Task: estimate the HSE06 ΔSCF result for an O atom (bonded to 2 Al at 1.72 to 1.93 Å and 1 In at 2.11 Å; 2.4 Å from the defect's centre; 0.9 Å into the amorphous Al2O3 from the interface) at an O vacancy (charge +2; 0.1 Å into the amorphous In3GaZn2O8 from the interface) in a stack of a-Al2O3/a-In3GaZn2O8 stack (remark: atoms' shifts narrowly missed their lab check; one small model of the interface; includes a wider rearrangement of the stack; atoms move off their sites).
Answer: O 1s binding energy shift relative to the average inside the defect-free amorphous Al2O3 -0.08 eV

Q: What does PBEsol ΔSCF on HSE06 geometries give for an O atom (bonded to 3 Zr at 1.96 to 2.18 Å; 3.3 Å from the defect's centre; 1.5 Å into the amorphous ZrO2 from the interface) at an O vacancy (charge +1; spin moment 1 μB; 2.8 Å into the amorphous ZrO2 from the interface) in a stack of a-ZrO2/a-SiO2 stack (remark: atoms' shifts narrowly missed their lab check; one small model of the interface; the mean of any spin-split line; includes a wider rearrangement of the stack; atoms move off their sites)?
A: The O 1s binding energy shift relative to the average inside the defect-free amorphous ZrO2 is 0.19 eV.

Task: estimate the r²SCAN ΔSCF result for an O atom (neighbours Zn at 2.06 Å (which has 4 O), Zn at 2.08 Å (4 O), In at 2.13 Å (4 O), In at 2.17 Å (5 O); 2.64 Å from the defect) at an O vacancy holding one H (charge +1; as H on metal; the missing O was bonded to 1 In and 3 Zn; nearest metals Zn at 1.7 Å, Zn at 2.2 Å, In at 2.2 Å, Zn at 2.5 Å and Zn at 3.2 Å) in indium zinc oxide (amorphous, 1 In per 3 Zn) (remark: not checked against measurements; a learned potential made the glass; without the cell's charged background, about 0.2 eV higher per unit of positive charge).
Answer: O 1s binding energy relative to the average for oxygen in the defect-free film 0.52 eV

Q: What does r²SCAN ΔSCF on HSE06 geometries give for an O atom (bonded to 1 H at 0.99 Å and 2 Al at 1.78 to 1.85 Å; bonded to the added H; 2.4 Å into the amorphous Al2O3 from the interface) at an O vacancy with added H (charge +3; 2.6 Å into the amorphous Al2O3 from the interface) in a stack of a-Al2O3/a-InGaZn4O7 stack (remark: atoms' shifts narrowly missed their lab check; one small model of the interface; includes a wider rearrangement of the stack; atoms move off their sites; the passivant doesn't stay bonded at the defect)?
A: The EB(O 1s, with defect) − EB(O 1s, same atom without defect) is 2.46 eV.

Q: What does LAK ΔSCF on r²SCAN geometries give for an O atom (neighbours Zn at 1.93 Å (which has 2 O), Zn at 1.95 Å (4 O), Zn at 1.98 Å (4 O), Zn at 2.04 Å (4 O); 2.88 Å from the defect) at an O vacancy holding one H (charge -1; as H on metal; the missing O was bonded to 1 Ga and 3 Zn; nearest metals Zn at 1.5 Å, Ga at 1.7 Å, Zn at 2.0 Å, Zn at 2.3 Å and Ga at 3.4 Å) in a-In–Ga–Zn–O with cation ratio In:Ga:Zn = 1:3:6 (remark: not checked against measurements; a learned potential made the glass; metals trap two of the electrons, and in HSE06 such forms are almost never as stable as charge +1; without the cell's charged background, about 0.2 eV higher per unit of positive charge)?
A: The O 1s binding energy relative to the average for oxygen in the defect-free film is -0.98 eV.

Task: estimate the PBEsol ΔSCF on HSE06 geometries result for an O atom (bonded to 2 Si at 1.57 to 1.68 Å with an angle of 132°; 2.9 Å from the defect's centre; 3.2 Å into the amorphous SiO2 from the interface at the Ga face (0001) of GaN) at an O vacancy (charge +2; 0.7 Å into the amorphous SiO2 from the interface at the Ga face (0001) of GaN) in a stack of SiO2 on the polar faces of GaN (remark: atoms' shifts narrowly missed their lab check; one small model of the interface).
Answer: O 1s binding energy shift relative to the average inside the defect-free amorphous SiO2 1.88 eV, O 1s ΔBE (initial-state part, ref. mean BE inside a-SiO2 without the defect) 2.23 eV and O 1s final-state shift, referenced to the mean peak position in the interior of the pristine amorphous SiO2 -0.35 eV

Task: estimate the LAK ΔSCF on r²SCAN geometries result for an O atom (neighbours Ga at 1.83 Å (which has 3 O), Ga at 1.84 Å (4 O), Zn at 2.05 Å (4 O); 2.84 Å from the defect) at interstitial H (charge -1; as H on metal; nearest metals Ga at 1.6 Å, Zn at 2.1 Å, Zn at 2.8 Å, Ga at 2.9 Å and Zn at 3.5 Å) in gallium zinc oxide (amorphous, 2 Ga per 1 Zn) (remark: not checked against measurements; a learned potential made the glass; usually not the lowest form at this charge; includes a lasting rearrangement of the glass; without the cell's charged background, about 0.2 eV higher per unit of positive charge).
Answer: O 1s binding energy relative to the average for oxygen in the defect-free film -0.32 eV

Task: estimate the r²SCAN ΔSCF on HSE06 geometries result for an O atom (bonded to 2 Si at 1.60 to 1.61 Å with an angle of 138°; 5.3 Å from the defect's centre; 4.5 Å into the amorphous SiO2 from the interface) at an O vacancy (charge 0; 2.0 Å into the amorphous SiO2 from the interface) in a stack of amorphous SiO2 with a monoclinic HfO2(001) overlayer (remark: atoms' shifts narrowly missed their lab check; one small model of the interface).
Answer: EB(O 1s, with defect) − EB(O 1s, same atom without defect) -0.12 eV

Task: estimate the PBEsol ΔSCF on r²SCAN+rVV10 geometries result for an O atom (in ClMoO2; bonded to Mo, and to Zn of the surface) of reacted MoO2Cl2 (split into ClMoO2 (on O and Zn) and Cl (on Zn)) on bare w-ZnO(10-10) (coverage 0.75 × 10¹⁴ cm⁻²) (remark: not checked against measurements; other products may be lower).
Answer: O 1s binding energy minus that of O bonded to Mo in gaseous MoO2Cl2 -2.82 eV

Task: estimate the HSE06 ΔSCF on r²SCAN geometries result for the N_O–Y_La center in hexagonal lanthanum oxide (#164) (charge -1, on the O site with 6 La at 2.73 Å, atom: O with 1 Y at 2.35 Å and 3 La at 2.35 Å, 2.3 Å from the defect) (remark: such values missed their lab check).
Answer: ΔEB(O 1s) relative to the same site in the perfect lattice -0.12 eV and O 1s BE shift referenced to the mean over O sites in the pristine host 0.01 eV

Task: estimate the HSE06 ΔSCF on r²SCAN geometries result for an O atom (neighbours Ga at 1.85 Å (which has 4 O), Zn at 2.01 Å (2 O), In at 2.11 Å (5 O); 3.26 Å from the defect) at an O vacancy with one H 2.2 Å away (charge -1; as H on metal; the missing O was bonded to 1 Ga and 2 Zn; the metals nearest to the vacant site are Zn at 1.6 Å, Ga at 1.7 Å, Zn at 1.7 Å, Zn at 2.7 Å and Zn at 3.3 Å) in glassy InGaZnO4 (remark: not checked against measurements; a learned potential made the glass; it may ionize in a larger cell; metals trap two of the electrons, and in HSE06 such forms are almost never as stable as charge +1; without the cell's charged background, about 0.2 eV higher per unit of positive charge).
Answer: O 1s binding energy relative to the average for oxygen in the defect-free film -0.09 eV

Q: What does r²SCAN ΔSCF give for an O atom (of a hydroxyl; neighbours In at 2.08 Å (which has 4 O), In at 2.31 Å (5 O); H at 0.968 Å; 0.97 Å from the defect) at interstitial H (charge -1; as a hydroxyl; nearest metals In at 2.7 Å, In at 2.8 Å, In at 2.9 Å, In at 3.2 Å and In at 3.7 Å) in glassy In2O3 (remark: a learned potential made the glass; metals trap two of the electrons, and in HSE06 such forms are almost never as stable as charge +1; without the cell's charged background, about 0.2 eV higher per unit of positive charge)?
A: The O 1s binding energy relative to the average for oxygen in the defect-free film is 0.93 eV.